[HSE06] Mo2S2SeTe, As-for-S substitution (AsS) (site 2 of 2) in a sheet, 12.5% As doping (remark: doubtful): electron affinity = 4.84 eV
[PBEsol] VSiSb (P4/nmm), Nb-for-vanadium substitution (Nb(V)), site fraction 1/8: substitution energy = -0.25 eV
[HSE06] RhNi3Al4 (P4/mmm), (110) surface, 8.2 Å film: work function = 4.80 eV
[LDA] hexagonal Mn3Ga, vanadium-for-Ga substitution, site fraction 1/6 (remark: not the ground state; doubtful: it includes the strain energy of another functional's geometry): substitution energy = 1.55 eV
[LDA] Al3GaS4I4 (Cm): hole mass (harmonic mean over directions) = 0.794 m_e
[HSE06] Y4InSe3 (I4/mmm), P-for-Se substitution (PSe) (site 2 of 2), site fraction 1/15: substitution energy = 0.26 eV
[r2SCAN] RbCaBrI2(010) slab (P21/m), film thickness 9.2 Å: ionization potential = 6.10 eV
[LDA] ZrO2 (P42/nmc), W substituting for Zr, 1 in 8: net spin moment of the cell = 2 μB, largest spin moment on one atom = 1.331 μB